Simulation summary

| Formula | Space group | System | Functional | Remark | Result |
|---|---|---|---|---|---|
| stack of 3 H-MoTe₂ monolayers arranged as AbA CaC AbA | - | atomic planes listed from the bottom, A/B/C for anions and a/b/c for cations | HSE06 on r2SCAN+rVV10 geometries | not checked against measurements | difference in mean electrostatic potential at the atomic sites (layer 2 minus layer 1, counted from the bottom) 56.9 mV; difference in mean electrostatic potential at the atomic sites (layer 3 minus layer 2, counted from the bottom) -56.9 mV |
| unpassivated clean GaAs(110) surface | - | reaction Si (adatom) + Ga (top layer) → Si (top layer) + Ga (adatom) (incorporation of an adatom), 1.35 nm² surface cell | r2SCAN+rVV10 | - | Bader charge of the Si atom (as an adatom) 0.18 e; Bader charge of the Si atom (in the top layer) 0.69 e |
| a 6-atom Pd cluster on Co(0001) | - | lowest form found, unreacted with the surface | RPBE | the same calculation in r2SCAN+rVV10 missed its lab check; a larger cell may hold a lower, longer shape | average adatom–adatom binding energy per atom of the cluster, isolated-adatom reference (positive = attractive) 0.29 eV; adatom detachment energy (one atom, final state an isolated adatom) 0.66 eV; E_b/n relative to isolated gas-phase atoms (positive = bound) 3.13 eV; energy cost of dividing into two surface-bound clusters with 4 and 2 atoms 0.85 eV; energy cost of dividing into two surface-bound clusters with 3 and 3 atoms 0.69 eV |
| 4H-CSi | - | interstitial Na, 4H phase, in the +1 charge state | HSE06 hybrid DFT | from a small supercell, whose images affect the defect strongly | interatomic distance r between Na and its 4th–6th closest Si atoms 2.46 Å; Na–Si stretching force constant for the 4th to 6th nearest Si atoms 5.2 eV/Å² |
| cubic Cu | Fm3̄m, No. 225 | Ru_Cu-H_i pair, supercell of 108 sites, pair distance 1.69 Å, 3 shared host neighbours, H with 3 neighbouring Cu | r2SCAN meta-GGA | - | V_rel(pair) − ΣV_rel(isolated defects) 1.6 Å^3; max. displacement of a matrix atom 0.14 Å; partial charge on ruthenium from Bader analysis -0.17 e; shortest ruthenium-copper distance 2.53 Å; distance of the ruthenium atom from its nominal lattice position 0.06 Å; partial charge on hydrogen from Bader analysis -0.26 e |
| gas-phase reaction Rh(EtCp)(chd) → Rh(cyclo[CH2CHCHCHCHCH]) + cyclo[C(CH2CH3)CHCH2CHCH] | - | chd: 1,3-cyclohexadiene | CCSD(T)//PBE0-D3(BJ) | the same calculation in ωB97M-V missed its lab check on main-group barriers; the saddle lies below the separated products; a bond opens before this saddle, over an unknown barrier | one-step enthalpy of activation, 298 K 301.1 kJ/mol |
| Pt(111) with 0.9×10¹⁴ F/cm² on its terrace | - | etch step *PtF4 + *F → PtF5(g) (the Pt is an adatom, and takes F from the terrace), 1.07 nm² surface cell | r2SCAN+rVV10 | not checked against measurements; its electronic state is in doubt; the open-shell product is less sure | overall activation energy with desorption included, taken as the largest climb from any state to a later one 4.51 eV |
| amorphous InGaZnO₄ quenched at 270 K/ps | - | In atom (bonded to 6 O at 2.07 to 2.32 Å), defect-free quenched configuration #2 | r2SCAN meta-GGA | such values missed their lab check, which had only other elements; a learned potential made the glass; the sign means little, as η is near 1 | quadrupole coupling constant C_Q of ¹¹⁵In 276 MHz; asymmetry η_Q of the quadrupole coupling tensor 0.95 |
| hydroxylated α-cristobalite SiO₂(101) with 4.9 single silanols per nm² | - | reaction O-Sn(NMe2)3* + OH → O-Sn(NMe2)2(NMeCH2)* + H2O (hydrogen abstraction by a radical; following O-H* + Sn(NMe2)4 → O-Sn(NMe2)3* + HNMe2; the grafted Sn is bonded to one O of the surface), 1.63 nm² surface cell | rev-vdW-DF2//r2SCAN+rVV10 | not checked against measurements; the surface has already gained unpaired spins | adsorption energy prior to reaction, negative for binding -2.17 eV |
| polar orthorhombic (Pca21) Hf0.5Zr0.5O2 with La on 6.25% of the cation sites, Sc on 6.25% of the cation sites and compensating vacancies on 3.12% of the O sites | - | stress-free, one quasi-random Hf14Zr14La2Sc2O62 cell, single domain, axis 1 the long one and 3 along the polarization as counted from fluorite | DFT (PBEsol) | not checked against measurements; the polar phase is strongly distorted | stress-form piezoelectric constant (e33) -0.48 C/m²; stress-form piezoelectric constant (e31) 0.30 C/m²; stress-form piezoelectric constant (e32) -0.77 C/m²; stress-form piezoelectric constant (e15) 0.26 C/m²; stress-form piezoelectric constant (e24) 0.84 C/m² |
| the reaction CHC* → CH* + C* on Mo(110) precovered with 6.2 O per nm² | - | 1.12 nm² cell | RPBE//rev-vdW-DF2 | the layer rearranges into a higher form than its reference, and a lower one may exist | reverse E_a relative to isolated adsorbed products 1.60 eV |
| Si–O bond cleavage in Si(OH)₃-OSiH₃ (a cluster model of SiO₂) by OH⁻ in aqueous solution | - | extra explicit waters: 4, etchant: 1 M, mechanism: associative | ωB97M-V/C-PCM//B3LYP-D4 | this method missed its lab check | ΔG of the reactant complex vs. separated reactants (25 °C) -20.6 kJ/mol; ΔG at 25 °C from the separated reactants to the first transition state (Si–O bond formation with hydrogen transfer) 37.6 kJ/mol; ΔG_IM relative to the sum of the isolated reactants (adduct intermediate, T = 25 °C) 2.5 kJ/mol; Gibbs free energy of TS2 (Si–O bond cleavage) relative to the separated reactants at 25 °C 28.8 kJ/mol; relative Gibbs energy of the post-reaction complex (25 °C, separated reactants as zero) -20.1 kJ/mol |